Simulation summary

* rutile SnO₂ in P4₂/mnm, strained +3% in shear between [100] and [001]: GGA-PBEsol E_strain 3.051 meV atom⁻¹, σ_shear 2.654 GPa